Relaxed structures from a DFT study of an O vacancy near the interface of orthorhombic Hf0.5Zr0.5O2(100) on amorphous Al2O3

They can include metastable forms and reference structures, such as a clean host or a free molecule. Learned potentials proposed many of the starting structures, and made any amorphous part.

A reaction's end (Al54H2Hf25O180Zr25), relaxed in HSE06:
286
Lattice="11.3069 0 0 0.0483 11.343 0 0 0 24.4208" pbc="T T T"
O 6.202 1.613 0.104
O 7.108 3.977 0.066
O 3.62 8.185 0.124
O 7.541 8.683 0.103
O 4.478 10.792 0.1
O 1.381 3.407 0.167
O 4.702 4.511 0.247
O 8.631 6.118 0.169
O 10.075 10.085 0.391
O 8.966 2.198 0.481
O 11.136 6.474 0.521
O 1.804 11.002 0.522
Zr 6.406 11.127 0.949
Zr 1.907 1.654 1.135
Zr 8.872 4.266 1.143
Zr 4.146 6.401 1.064
Zr 11.106 8.33 1.234
Hf 1.076 5.08 1.42
Hf 5.533 3.055 1.477
Hf 7.56 7.233 1.508
Hf 3.245 9.747 1.468
Hf 9.864 0.632 1.552
O 3.775 1.852 1.803
O 8.151 10.97 1.96
O 10.642 4.074 2.081
O 1.542 8.618 2.078
O 5.918 6.239 2.276
O 9.454 7.944 2.421
O 0.409 1.161 2.488
O 2.796 5.662 2.529
O 5.088 10.232 2.472
O 7.303 3.443 2.575
O 6.054 1.243 2.712
O 1.608 3.42 2.782
O 8.374 5.692 2.791
O 3.864 8.016 2.75
O 10.545 10.314 2.877
O 0.392 6.427 3.104
O 7.103 8.572 3.093
O 2.651 10.966 3.111
O 9.388 1.804 3.2
O 4.882 3.979 3.234
Zr 4.346 0.657 3.729
Zr 8.779 9.69 3.711
Zr 11.133 2.911 3.783
Zr 2.131 7.441 3.803
Zr 6.62 5.146 3.851
Hf 7.558 1.882 4.092
Hf 3.055 4.096 4.112
Hf 9.902 6.386 4.074
Hf 5.334 8.669 4.104
Hf 0.806 10.918 4.098
O 3.146 2.02 4.597
O 7.759 11.188 4.63
O 9.986 4.363 4.667
O 0.981 8.881 4.653
O 5.507 6.593 4.803
O 0.153 1.299 5.116
O 9.25 8.13 5.08
O 4.709 10.415 5.112
O 6.939 3.579 5.211
O 2.441 5.857 5.151
O 5.809 1.352 5.381
O 1.288 3.572 5.406
O 8.089 5.886 5.394
O 3.611 8.126 5.391
O 10.4 10.386 5.443
O 6.724 8.962 5.724
O 8.866 2.078 5.827
O 11.148 6.586 5.805
O 2.097 11.099 5.829
O 4.205 4.222 5.869
Zr 1.966 1.799 6.394
Zr 8.731 4.126 6.417
Zr 4.288 6.305 6.443
Zr 11.041 8.652 6.395
Zr 6.518 10.961 6.386
Hf 9.989 0.637 6.715
Hf 0.978 5.157 6.741
Hf 7.823 7.538 6.672
Hf 3.263 9.692 6.736
Hf 5.502 2.95 6.786
H 5.91 5.16 7.086
H 5.958 7.099 7.204
O 3.782 1.709 7.289
O 10.543 4.056 7.332
O 1.537 8.594 7.302
O 8.333 10.858 7.307
O 0.467 1.131 7.722
O 2.76 5.646 7.749
O 7.348 3.348 7.833
O 9.562 7.96 7.75
O 5.064 10.193 7.772
O 6.147 1.146 8.034
O 8.284 5.766 7.963
O 3.853 7.969 8.017
O 10.669 10.217 8.028
O 1.588 3.4 8.056
O 7.228 8.595 8.433
O 9.435 1.737 8.501
O 0.38 6.302 8.456
O 2.702 10.81 8.492
O 4.897 3.797 8.625
Zr 4.389 0.591 9.033
Zr 6.607 5.049 9.046
Zr 2.122 7.38 9.02
Zr 11.101 2.854 9.053
Zr 8.881 9.739 9.075
Hf 9.86 6.382 9.334
Hf 5.414 8.572 9.331
Hf 0.846 10.82 9.296
Hf 7.622 1.832 9.424
Hf 3.067 3.981 9.395
O 5.379 6.499 9.686
O 3.168 1.939 9.947
O 0.957 8.816 9.929
O 10.045 4.362 9.978
O 7.737 11.165 9.985
O 0.212 1.189 10.303
O 2.432 5.728 10.267
O 7.011 3.565 10.394
O 9.307 8.11 10.397
O 8.069 5.864 10.548
O 4.755 10.317 10.475
O 10.325 10.43 10.634
O 5.739 1.331 10.713
O 1.305 3.476 10.732
O 3.557 8.038 10.657
O 6.779 8.877 10.981
O 8.909 2.027 11.166
O 4.358 4.24 11.249
O 11.111 6.603 11.161
O 2.123 10.915 11.197
Zr 1.876 1.541 11.547
Zr 4.088 6.269 11.636
Zr 11.066 8.75 11.644
Zr 8.638 4.158 11.671
Zr 6.508 10.84 11.686
Hf 0.808 5.066 11.89
Hf 7.876 7.413 11.942
Hf 3.4 9.525 12.096
Hf 10.008 0.607 12.179
Hf 5.34 2.724 12.216
O 5.899 6.83 12.3
O 10.462 4.127 12.653
O 2.362 5.924 12.745
O 8.442 10.675 12.704
O 3.419 1.984 12.763
O 1.508 8.525 12.784
O 0.382 1.638 12.937
O 7.103 3.38 12.974
O 8.318 5.709 13.099
O 9.677 8.084 13.119
O 11.126 10.348 13.105
O 6.107 0.9 13.202
O 5.207 9.783 13.16
O 3.821 7.698 13.425
O 7.385 8.251 13.809
O 9.429 1.98 13.907
Al 10.97 2.984 13.948
O 1.367 3.874 13.918
Al 5.628 7.795 13.872
O 2.878 10.427 13.89
Al 2.113 7.164 14.053
Al 8.67 9.501 14.071
Al 2.893 2.904 14.194
O 4.412 3.799 14.15
Al 1.206 9.911 14.189
Al 7.921 2.729 14.37
O 0.312 6.376 14.463
Al 7.682 5.745 14.744
Al 10.178 7.358 14.73
Al 6.403 0.325 14.833
O 5.928 6.085 14.776
Al 4.215 9.941 15.004
Al 4.474 5.178 15.203
O 1.587 8.427 15.288
O 7.778 10.543 15.26
O 8.092 4.145 15.418
Al 0.964 4.969 15.405
O 2.756 5.823 15.36
O 10.036 9.054 15.391
O 7.003 1.803 15.494
O 2.342 2.09 15.548
O 5.278 8.524 15.478
O 10.802 3.877 15.588
O 0.779 10.97 15.633
O 8.92 6.608 15.728
O 5.067 11.314 15.798
Al 1.658 0.894 16.509
O 3.243 9.932 16.525
Al 11.014 9.962 16.581
Al 9.368 3.994 16.659
O 4.446 4.908 16.957
Al 6.122 8.152 16.991
Al 2.208 8.643 16.951
Al 8.211 10.306 16.957
Al 7.328 1.991 17.189
O 1.162 5.239 17.225
O 9.079 2.331 17.273
O 7.857 8.632 17.326
O 6.65 6.465 17.423
O 9.815 10.905 17.435
Al 2.917 5.668 17.481
Al 4.342 11.001 17.489
Al 8.556 6.884 17.671
O 7.306 0.299 17.758
O 0.471 1.382 17.751
O 3.084 7.387 17.778
O 0.712 9.169 17.808
O 2.787 0.629 17.855
O 6.448 3.234 17.882
Al 5.94 4.867 17.913
O 5.346 9.419 17.925
O 8.987 5.085 17.989
Al 10.111 1.203 18.198
O 10.324 7.156 18.265
Al 0.209 5.857 18.599
O 5.058 0.305 18.999
Al 1.64 1.082 19.174
O 3.098 5.348 19.304
Al 0.04 8.343 19.309
Al 6.886 0.11 19.471
O 1.207 7.004 19.492
Al 4.992 9.221 19.611
O 5.857 4.945 19.68
O 7.974 6.812 19.728
O 10.177 2.103 19.767
O 1.664 2.84 19.751
O 10.843 4.731 19.774
Al 3.049 7.248 19.765
O 3.216 9.203 19.842
O 4.985 7.483 19.873
O 8.749 0.168 20.046
Al 9.034 5.143 19.961
O 0.523 11.189 19.985
O 9.829 8.909 20.143
O 4.437 2.841 20.342
O 8.113 3.704 20.32
Al 3.038 3.884 20.25
Al 4.438 1.083 20.444
O 6.791 1.639 20.362
Al 0.066 3.193 20.406
Al 6.301 6.465 20.354
O 6.396 10.025 20.364
O 2.758 0.544 20.508
Al 6.265 3.388 20.489
Al 8.582 1.974 20.64
Al 10.238 10.599 20.668
Al 2.053 10.242 20.751
O 0.822 8.945 20.977
Al 8.903 7.705 21.149
O 9.319 6.001 21.569
O 3.033 7.179 21.816
O 2.495 4.301 21.941
O 4.99 0.305 21.971
O 7.738 8.72 22.04
O 0.197 2.761 22.119
O 6.408 6.267 22.093
Al 6.31 10.304 22.116
O 6.228 3.535 22.301
O 8.725 2.073 22.407
Al 0.267 8.124 22.417
O 2.782 10.1 22.422
O 10.286 10.572 22.42
O 0.465 6.366 22.455
O 5.295 8.898 22.573
Al 2.123 5.91 22.655
Al 3.591 8.558 22.813
Al 1.771 2.985 22.917
O 9.862 7.995 22.899
Al 3.63 0.148 23.111
Al 6.594 7.789 23.123
Al 10.058 6.013 23.296
O 2.714 1.607 23.392
Al 7.293 2.511 23.411
Al 10.173 2.479 23.421
Al 6.054 4.995 23.422
Al 8.84 9.589 23.412
O 7.413 10.873 23.404
O 10.036 4.236 23.781
O 0.805 8.95 23.84
Al 0.234 10.688 23.828
O 11.127 1.106 24.238
O 2.427 5.84 24.382
O 5.932 6.693 24.356
